With DFT (PBEsol), we obtain for Al2KF7 (space group Cmmm, no. 65) an effective mass of electrons of 0.52 m_0. With revTPSS, we obtain for YIrH6 (space group R-3m) an effective mass of electrons of 0.62 m_0.